With HSE06, we obtain for SnPbSi (space group P-3m1) a bulk modulus of 44 GPa.
Calculations on TaTiMo4 (space group P-3m1) with HSE06 yield a calculated band gap of 0.00 eV.